First-principles data

Ga₁₁Y₃ (space group Immm) by r2SCAN -> CIELAB lightness L* 85, color coordinate a* 0.00, CIELAB yellow-blue coordinate b* 1, C*_ab 1
As₂RhSr₂ (space group C2/m) by r²SCAN+rVV10 -> CIELAB lightness L* 65, color coordinate a* 5, CIELAB yellow-blue coordinate b* 3, C*_ab 6
AsCa₂PRh₂ (space group Pmc2₁) by r2SCAN -> CIELAB lightness L* 75, color coordinate a* -3, CIELAB yellow-blue coordinate b* -1, C*_ab 3
Hf4Fe5Al (space group P4/mmm) by r2SCAN -> CIELAB lightness L* 76, color coordinate a* 0.00, CIELAB yellow-blue coordinate b* 2, C*_ab 2
CCuLa (space group C2/m) by r2SCAN -> CIELAB lightness L* 72, color coordinate a* 4, CIELAB yellow-blue coordinate b* 8, C*_ab 9
AuCa₂In₈ (space group P4/mmm) by r2SCAN -> CIELAB lightness L* 90, color coordinate a* 1, CIELAB yellow-blue coordinate b* 1, C*_ab 2
C₂MgSnTi₄ (space group P-6m2) by r2SCAN -> CIELAB lightness L* 74, color coordinate a* 3, CIELAB yellow-blue coordinate b* 7, C*_ab 7
Cu₃Sc₂Si (space group P6₃/mmc) by r2SCAN -> CIELAB lightness L* 77, color coordinate a* 6, CIELAB yellow-blue coordinate b* -1, C*_ab 6
GeY₂Zn₃ (space group Pmm2) by r2SCAN -> CIELAB lightness L* 71, color coordinate a* 5, CIELAB yellow-blue coordinate b* 12, C*_ab 14
CaPd4P2 (space group Cmmm) by r2SCAN -> CIELAB lightness L* 78, color coordinate a* 1, CIELAB yellow-blue coordinate b* 6, C*_ab 6
Ru₆Ta₅Ti (space group Immm) by r2SCAN -> CIELAB lightness L* 79, color coordinate a* 1, CIELAB yellow-blue coordinate b* -3, C*_ab 3
GaSb₄Sr₄ (space group P4₂/nmc) by r²SCAN+rVV10 -> CIELAB lightness L* 63, color coordinate a* -3, CIELAB yellow-blue coordinate b* -2, C*_ab 4